Simulation summary

Q: What does r2SCAN give for a Σ19(331) grain boundary in Ir with C in hole 1?
A: The GB expansion e_GB is 0.803 Å and the specific resistance AR is 0.816 fΩ m².

Task: estimate the HSE06 (VASP, on relaxed structures, mesh: 1, repeats: 2x2x1) result for the nitrogen diffusion step along an O-Si⁴⁺-O unit in +4.5%-strained amorphous SiO2 (structure A, around site 59, 133° and 174° Si-O-Si bridges).
Answer: reaction energy of the hop 1.16 eV

Task: estimate the HSE06 result for Bi making the Si(0)-Si(+3)-O diffusion jump at the (001)-oriented Si/SiO2 boundary subjected to -0.5% strain (structural model A, entry no. 1: 2.39 Å Si-Si bond, 118° Si-O-Si angle).
Answer: reaction energy of the hop 0.160 eV and activation energy for migration 0.61 eV

Task: estimate the r2SCAN result for Al for Ge in the film (site 6, with 3 Ti, 1 Ge and 2 Si as neighbours) at a contact of amorphous Ti0.33(Si,Ge)0.67 on Si0.5Ge0.5, sample 3.
Answer: V_doped − V_undoped -1.38 Å³, residual energy following removal of the dopant impurity 0.00025 eV and magnitude of the residual volume change ΔV_res after dopant removal 0.12 Å³

Task: estimate the r2SCAN result for a Σ13(510) W grain boundary with P at interstitial site 3.
Answer: segregation energy per defect -2.14 eV, E_GB 1.13 J/m² and GB expansion e_GB 0.759 Å

Task: estimate the HSE06 result for Si migration along the Si⁰-Si³⁺-O path at the Si(111)/SiO2 interface under -2.0% strain (model A, entry 45, Si-Si bond length 2.36 Å, Si-O-Si bond angle 141°).
Answer: E_f (relative to the atom in c-Si) 4.41 eV

Q: What does BEEF-vdW (VASP, hop ceiling: 0.03) give for oxygen adsorbed on Co(0001) after dosing 30 L O2 at 200 K?
A: The adsorption energy of the last O atoms added is -1.31 eV and the average O adsorption energy is -2.22 eV.

Task: estimate the HSE06 (VASP, unrelaxed, k points: 2) result for As for Ge in the film (site 6, with 5 Ti and 2 Si as neighbours) at a contact of amorphous Ti0.50(Si,Ge)0.50 on Si0.5Ge0.5, sample 6.
Answer: energy of segregation from the bulk -1.15 eV and ΔΦ_Bn -0.06 eV

Q: What does HSE06 + SOC give for the sulfur dopant replacing silicon at site 6 of atomic plane 4 (coordinated by 4 Si) at the interface between silicon and amorphous Ti0.50Si0.50, wide sample 8?
A: The energy of segregation from the bulk is -1.63 eV and the ΔΦ_Bn is -0.460 eV.

Task: estimate the r2SCAN (VASP, runs: 64) result for oxygen adsorbed on Mo(110) after dosing 99 L O2 at 450 K.
Answer: adsorption energy of the last O atoms added -3.79 eV and average O adsorption energy -4.10 eV

Task: estimate the r2SCAN result for the Ru (11-23) GB decorated with S on the contracted substitutional site.
Answer: segregation energy per defect -2.57 eV, E_GB 0.38 J/m², GB expansion e_GB 0.661 Å and specific resistance AR 0.97 fΩ m²

Task: estimate the r2SCAN (CP2K, relaxed, cutoff ry: 1200, force limit: 0.1, spin orbit: False) result for the antimony diffusion jump along Si⁰–Si¹⁺–O in SiO2/Si(001) interface model B (entry 66, d(Si–Si) = 2.44 Å, ∠Si–O–Si = 167°).
Answer: E_f (relative to the atom in c-Si) 1.28 eV

Q: What does r2SCAN (VASP, four layers) give for oxygen on Al(111) at -2% strain?
A: The adsorption energy of atomic oxygen at 1/4 monolayer coverage is -4.53 eV and the adsorption-induced work-function shift ΔΦ at θ = 1/4 ML is -0.15 eV.

Q: What does r2SCAN give for a substitutional phosphorus impurity at the amorphous-Ti0.50Si0.50-on-Si contact (sample 10, atomic plane 1, Si site 2, first shell of 2 Ti and 2 Si)?
A: The V_doped − V_undoped is -5.20 Å³, the residual energy following removal of the dopant impurity is 0.0010 eV and the magnitude of the residual volume change ΔV_res after dopant removal is 0.045 Å³.

Q: What does HSE06 + SOC give for sample 3 of the a-Ti0.50(Si,Ge)0.50/Si0.5Ge0.5 contact stack with Sb in place of Si in the amorphous layer (site 4, coordination shell of 5 Ti, 1 Ge and 1 Si)?
A: The energy of segregation from the bulk is -0.84 eV and the ΔΦ_Bn is 0.094 eV.

Task: estimate the r2SCAN (our DFT code, free layers: 2, k points: 12, layers: 4) result for O2 on an O-precovered, Pt(111)-supported Pd monolayer (3/8 ML O, remote from the pair).
Answer: O2 dissociation barrier height 0.45 eV, energy of dissociative adsorption of O2 -0.79 eV and Φ before O2 adsorption 6.06 eV

Task: estimate the HSE06 + SOC result for sample 4 of the contact of amorphous Y0.33Si0.67 on silicon with Si replaced by B at plane 2, site 1 (4 Si neighbours).
Answer: energy of segregation from the bulk -0.57 eV and ΔΦ_Bn 0.541 eV

Task: estimate the r2SCAN (our DFT code, on a learned potential's structure, mesh ang: 32) result for a Σ9(114) grain boundary in Cu with O in hole 1.
Answer: segregation energy per defect -0.75 eV

Q: What does r2SCAN (our DFT code, on a learned potential's structure, mesh ang: 32) give for Mo Σ5(310) GB + N_i (site 1) + O_i (site 2) + C_Mo (tight site)?
A: The segregation energy per defect is -1.79 eV.

Task: estimate the LDA (VASP, on a learned potential's structure, relaxed ang: 3) result for the O-doped Ru (10-14) GB (model 2, interstitial site 2).
Answer: segregation energy per defect -2.46 eV

Q: What does PET-MAD (a learned potential, grain ang: 16, relaxed ang: 11) give for a Σ13(510) grain boundary in Mo with C in hole 1 and O for its roomy atom?
A: The segregation energy per defect is -1.45 eV, the E_GB is -0.16 J/m² and the GB expansion e_GB is 1.44 Å.

Q: What does ωB97M-V (PySCF) give for H3Si-OH bond activation by insertion of Si(OH)2?
A: The complex binding energy is 14.53 kJ mol⁻¹, the activation barrier for insertion is 35.91 kJ mol⁻¹ and the reaction energy ΔE is -137.48 kJ mol⁻¹.

Task: estimate the HSE06 (VASP, on relaxed structures, arrangements: 3, test path: True) result for the a-SiO2 model C O diffusion step at site 1 (path O-Si⁴⁺-O, Si-O-Si 109°/131°).
Answer: activation energy for migration 2.10 eV

Q: What does r2SCAN give for B for Si in plane 5 (site 1, with 4 Si as neighbours) at a contact of amorphous Ti0.50Si0.50 on Si, sample 1?
A: The V_doped − V_undoped is -12.1 Å³, the residual energy following removal of the dopant impurity is 0.00069 eV and the magnitude of the residual volume change ΔV_res after dopant removal is 0.10 Å³.

Task: estimate the the mean of r2SCAN and BEEF-vdW result for a -0.5%-strained platinum (111) surface with adsorbed O atoms.
Answer: adsorption energy of atomic oxygen at 1/4 monolayer coverage -1.01 eV, differential O adsorption energy from 1/4 to 1/2 ML -0.45 eV, differential O chemisorption energy (1/2 → 1 ML) 0.7 eV, adsorption-induced work-function shift ΔΦ at θ = 1/4 ML 0.11 eV, ν(O–surface) at 1/4 ML coverage 464 cm-1 and energy change ΔE for reversing the order of the top two layers beneath an oxygen adlayer 0.00 eV/atom

Q: What does RPA (VASP) give for an O adlayer on a monolayer Co film on Ni(111) under an imposed strain of +1%?
A: The adsorption energy of atomic oxygen at 1/4 monolayer coverage is -2.51 eV.

Q: What does HSE06 (VASP, unrelaxed, k points: 2) give for Ga for Ge in plane 5 (site 3, with 1 Ge and 3 Si as neighbours) at a contact of amorphous Ti0.50(Si,Ge)0.50 on Si0.5Ge0.5, sample 4?
A: The energy of segregation from the bulk is -0.44 eV and the ΔΦ_Bn is 0.914 eV.

Task: estimate the HSE06 (CP2K, on relaxed structures, arrangements: 3, mesh: 4) result for P hopping along Si⁰-Si¹⁺-O at a rough Si(001)/SiO2 interface (entry 29: Si-Si 2.36 Å, Si-O-Si 144°).
Answer: reaction energy of the hop -0.180 eV

Q: What does PET-MAD (a learned potential) give for the S-doped Cu Σ3(110) twist GB (interstitial site 1)?
A: The segregation energy per defect is -0.43 eV and the GB expansion e_GB is 0.856 Å.

Q: What does the mean of r2SCAN and BEEF-vdW give for oxygen adsorbed on a single atomic layer of aluminum on tungsten (110)?
A: The adsorption energy of atomic oxygen at 1/4 monolayer coverage is -4.50 eV, the differential O adsorption energy from 1/4 to 1/2 ML is -4.30 eV, the differential O chemisorption energy (1/2 → 1 ML) is -5.00 eV, the adsorption-induced work-function shift ΔΦ at θ = 1/4 ML is 0.05 eV, the ν(O–surface) at 1/4 ML coverage is 454 cm-1 and the energy change ΔE for reversing the order of the top two layers beneath an oxygen adlayer is 1.1 eV/atom.

Task: estimate the HSE06 (VASP) result for O2 on O-covered V(110) (θ_O = 1/2 ML).
Answer: O2 dissociation barrier height 0.12 eV, energy of dissociative adsorption of O2 -8.48 eV and Φ before O2 adsorption 5.36 eV

Q: What does r2SCAN give for gallium incorporated in the film on the Si site surrounded by 5 Ti and 3 Si atoms (site 10) in wide sample 6 of silicon contacted with amorphous Ti0.50Si0.50?
A: The V_doped − V_undoped is 0.843 Å³, the residual energy following removal of the dopant impurity is 0.0012 eV and the magnitude of the residual volume change ΔV_res after dopant removal is 0.32 Å³.